Simulation summary

## tetragonal HfTa2N (hafnium tantalum nitride) [P4/nmm]
r2SCAN, with independent particles results
thin-film extinction coefficient (k) at λ = 365 nm: 1.95
optical constant n of the film at a wavelength of 365 nm: 2.18

## cubic In7Te (indium telluride) [Fm-3m], (311) surface plane
r2SCAN+rVV10 results
E_surf: 0.47 J/m2

## rhombohedral intermetallic Li3YIn4 [R-3m]
r2SCAN+rVV10, from the optical spectrum results
free-carrier plasma energy: 4.88 eV

## monoclinic BiCd4O(BO3)3 [Cm]
r2SCAN meta-GGA results
volumetric mass density: 6.42 g/cm3
energy relative to the most stable decomposition products: 3 meV/atom
cohesion energy: 4.84 eV per atom

## tetragonal intermetallic Fe2Be [I4/mcm], (312) surface plane
r2SCAN meta-GGA results
E_surf: 2.64 J/m2

## cubic K2LiGaF6 (potassium lithium gallium fluoride) [Fm-3m]
HSE06 hybrid DFT results
calculated smallest direct band-gap energy Eg,dir: 9.03 eV

## monoclinic Li2MnSnO4 (lithium manganese tin oxide) [Pc]
r2SCAN meta-GGA results
largest atomic magnetic moment: 3.96 Bohr magnetons
net magnetization: 0.00 T
energy change from FM to the most stable non-FM ordering: -3 meV per magnetic atom

## Ti5N2 [C2/c], (21-1) surface
r2SCAN meta-GGA results
E_surf: 2.40 J/m2

## rock-salt BaO [Fm-3m]
PBE0 results
total magnetic moment per atom: 0.00 μB per atom

## cubic indium monoantimonide (InSb) [F-43m], temperature: 300, grain: 20
Boltzmann equation in PET-MAD, on a structure that the potential relaxed and DFT didn't results
directionally averaged lattice contribution to the thermal conductivity at 300 K (MLFF + BTE): 16.47 W/(m K)
BTE-calculated κ_latt in the direction of easiest heat flow at 300 K (ML interatomic potential): 16.47 W/(m K)
lowest directional lattice thermal conductivity at 300 K from the Boltzmann transport equation with a machine-learning interatomic potential: 16.47 W/(m K)
MLIP-based Boltzmann-transport lattice thermal conductivity anisotropy (highest/lowest direction) at 300 K: 1.00
average lattice thermal conductivity without isotope scattering at 300 K from the Boltzmann transport equation with a machine-learned interatomic potential: 16.57 W/(m K)
average phonon linewidth as a percentage of frequency at 300 K from a BTE calculation with a machine learning potential (MLP): 0.98 %
experiment: thermal conductivity 0.17 W/(cm K) (273 K)

## ScHf5Si4 [Amm2]
r2SCAN meta-GGA results
line resistivity at 8 nm linewidth and 300 K (square cross-section, r2SCAN): 56.3 μΩ cm

## Sc10In3Te3 [P-62m]
r2SCAN+rVV10 results
calculated Eg: 0.00 eV